ZnPtSi₄N₄ (P4₂/mcm)
functional: DFT (r2SCAN)
enthalpy of formation: 0.66 eV atom⁻¹

LaPbO₂F (P2₁/m)
functional: hybrid DFT (HSE06)
enthalpy of formation: -2.78 eV atom⁻¹

CaMg2Pd3 (P4/mmm)
functional: hybrid DFT (HSE06)
enthalpy of formation: -0.79 eV atom⁻¹

Pt₂CdZnMg₂O₈ (Imm2)
functional: DFT (r2SCAN)
enthalpy of formation: -1.58 eV atom⁻¹

B4Al3Sb4As3 (R3m)
functional: hybrid DFT (HSE06)
remark: doubtful: it includes the strain energy of another functional's geometry
enthalpy of formation: 0.08 eV atom⁻¹

Co₄RhHf (F-43m)
functional: r2SCAN+rVV10
enthalpy of formation: -0.29 eV atom⁻¹

GaAl₂N₃ (R3)
functional: rev-vdW-DF2
remark: doubtful: it includes the strain energy of another functional's geometry
enthalpy of formation: -1.26 eV atom⁻¹

SnGe₄Se₂Te₃ (Cm)
functional: PET-MAD-S 1.6 (machine-learned potential)
enthalpy of formation: -0.12 eV atom⁻¹

Y₂MgGeN₄ (I-42m)
functional: DFT (PBEsol)
enthalpy of formation: -0.96 eV atom⁻¹

AlZnAuTi (F-43m)
functional: AM05
enthalpy of formation: -0.29 eV atom⁻¹

Pb2CdS2Se (P3m1)
functional: N12
enthalpy of formation: -0.42 eV atom⁻¹

SnPb₄S₄Se (R3m)
functional: r2SCAN+rVV10
enthalpy of formation: -0.67 eV atom⁻¹